Task: estimate the GGA-PBEsol result for Ni on Ru's site in B2 RuAl (Pm-3m) (remark: not checked against measurements).
Answer: one third of the trace of the isotropic elastic dipole tensor, Tr(P)/3 (positive if the defect expands the lattice) -3.5 eV

Task: estimate the HSE result for Au migration by the interstitial mechanism in 4H-SiC (P63mc) (path: the lowest for long-range travel within one plane, charge -1) (remark: a rival form or path lies close; not checked against measurements).
Answer: migration volume ΔVm = ∂Em/∂P 3.9 Å3, dE_m/dε for in-plane biaxial strain, (001) plane (ε > 0 in tension) -105 meV/%, lowest (signed) strain coefficient of the migration energy among orientations, under uniaxial tension along [100] -130 meV/% and largest (most positive) strain coefficient of the migration energy among orientations, under uniaxial tension along [100] 91 meV/%

Q: What does LAK ΔSCF on r²SCAN geometries give for the O atom (of those within 4 Å) whose 1s level changes most at an O vacancy holding one H (charge -1; with two electrons trapped on metals) in amorphous indium gallium oxide with an atomic In:Ga ratio of 3:1 (remark: not checked against measurements; a learned potential made the glass; most sites may ionize in a larger cell; some sites include a lasting rearrangement of the glass; most sites are probably less stable than at charge +1)?
A: The 1σ scatter in ΔEB(O 1s) over 9 sites is 0.45 eV.

Task: estimate the HSE06-D3(BJ)//r²SCAN+rVV10 result for the reaction Zr(CH3)4* → Zr vacancy + Zr(CH3)4(g) at a top Zr atom (originally bonded to 6 F) on (100) surface of β-ZrF₄ (1.54 nm² cell) (remark: not checked against measurements).
Answer: E_des(etch product) 1.96 eV

Task: estimate the r²SCAN+rVV10 result for (Zn, Hf) co-doped layered hexagonal AlN with 8.33% Zn and 8.33% Hf on the cation sites, layers held flat (stress-free, one quasi-random Al40Zn4Hf4N48 cell).
Answer: effective coordination number (ECN) of Al 4.5, average first-shell bond length of Al 1.948 Å, effective coordination number (ECN) of Zn 4.7, average first-shell bond length of Zn 2.075 Å, effective coordination number (ECN) of Hf 4.8 and average first-shell bond length of Hf 2.070 Å

Task: estimate the rev-vdW-DF2 result for an ordered monolayer of the thiol C11H24S (R-SH → RS* + H*, R = undecyl, H* on a surface anion) on clean monoclinic WO₃(001) (1.84 molecules per nm², 1 per cell) (remark: this kind of calculation missed its lab check; such changes were mostly too negative; protons moved, so the layer isn't quite the equation's product).
Answer: work function shift relative to the uncoated surface, from the vacuum potential step in the absence of band bending -1.16 eV

Task: estimate the ωB97M-V//ωB97X-D3(BJ) result for the gas-phase dissociation GaCl2(dmae)⁺ → GaCl2 + dmae⁺ (rearranged) (dmae: 2-dimethylaminoethoxo) (remark: not checked against measurements).
Answer: ΔE_diss(0 K) 0.56 eV

Q: What does RPBE give for a single W adatom on Cu(100) with Sn in a quarter of its top layer (remark: not checked against measurements; the adatom is metastable, as it's lower once it enters or rearranges the surface; the added element's arrangement is assumed)?
A: The lowest hopping diffusion barrier is 0.378 eV and the energy barrier for the exchange mechanism with a surface atom is 0.005 eV.

Q: What does transition-state theory on r²SCAN+rVV10 (no better than guessing on published processes) give for the initial uptake of MoCl5 after the inhibitor 3-hexyne (100 Pa; a full layer wherever it stays) on pristine Mo(110) against hydroxylated m-ZrO₂(1̄11) carrying 4.5 μ-OH per nm² (precursor at 10 Pa) (remark: this method missed its lab check on sticking probabilities; first steps on ideal surfaces, not a film's selectivity; this approach missed its lab check on selectivity; uptake on Mo(110) is rough; uptake on ZrO2 is rough)?
A: The log10[uptake rate on Mo(110) / uptake rate on ZrO₂] at 250 °C is 0.0.

Q: What does ωB97M-V//ωB97X-D3(BJ) give for SnBr₂⁺ formation from gaseous SnBr₃⁺ by neutral loss of Br (remark: not checked against measurements)?
A: The ΔE_diss(0 K) is 2.60 eV.

Q: What does LAK on r²SCAN geometries give for a Zn atom (bonded to 4 O; 2.71 Å from the defect) at an O vacancy holding two H (charge +2; as one H on metal and a hydroxyl; the missing O was bonded to 3 In and 1 Ga; nearest metals In at 2.2 Å, In at 2.2 Å, In at 2.3 Å, Ga at 2.4 Å and In at 3.1 Å) in amorphous In-Ga-Zn oxide (In:Ga:Zn = 4:1:1) (remark: such values missed their lab check; a learned potential made the glass)?
A: The QCC C_Q for Zn-67 is 15.8 MHz.

Q: What does r²SCAN+rVV10 give for pseudomorphic Zr on W(100) (1 monolayer) (remark: the slab's magnetism may be an artefact)?
A: The work function is 4.12 eV, the nearest-neighbor distance from the first layer to substrate W is 2.84 Å, the Bader atomic charge averaged over the first layer is 0.81 e, the magnitude of the Hirshfeld spin moment per top-layer atom is 0.01 Bohr magnetons and the surface-layer d-band centre with respect to the Fermi level is 1.32 eV.

Task: estimate the HSE result for V_O near the a-SiO₂/a-InGaZnO₄ interface, model 2 (0.4 Å into the amorphous SiO2 from interface 1) (remark: one site in one model; shallow levels aren't counted; includes a wider rearrangement of the stack).
Answer: preferred charge state for a Fermi level at the valence band top of amorphous InGaZnO₄ 2 e and equilibrium defect charge in the n-type limit, EF = EC of amorphous InGaZnO₄ 0.00 e

Q: What does PBE0-D3(BJ)//ωB97X-D3(BJ) give for the gas-phase dissociative ionization e⁻ + SiMe2(NMe2) → SiMe2⁺ + NMe2 + 2 e⁻ (remark: not checked against measurements)?
A: The thermochemical reaction threshold ΔE(0 K) is 10.53 eV.

Task: estimate the dielectric-dependent range-separated hybrid r²SCAN result for Nb on Mo's site in free-standing monolayer MoS2 (2H) under 4% biaxial tension (remark: such values missed their lab check).
Answer: (0/-1) level relative to the valence band maximum 0.79 eV, (0/-1) level's depth below the conduction band minimum 0.96 eV and vacuum-referenced (0/-1) charge transition level -5.57 eV

Task: estimate the ωB97M-V//r²SCAN+rVV10 result for the etch step (*O)2SiF2 + HF(g) + HF(g) → (*O)SiF3 + *OH + HF(g) (HF breaking the Si-O back bond, with a second HF as the proton's relay) on amorphous SiO₂ (4.1 OH/nm²) (at a site where one Si atom starts bonded to F at 1.58, F at 1.58, O at 1.59, O at 1.61 Å, 1.45 nm² cell) (remark: not checked against measurements; one patch of a glass that a learned potential made; one site of one small amorphous model; the reference surface relaxed to a lower form; the surface is metastable, as it has a lower form).
Answer: pre-reaction coadsorption energy of both molecules, negative when bound -1.00 eV, energy of reaction between the separated reactants and the separated products -0.27 eV, ΔE (separated reactants → separated products, best site) -0.49 eV and reaction energy with products still adsorbed, relative to the separated reactants -0.93 eV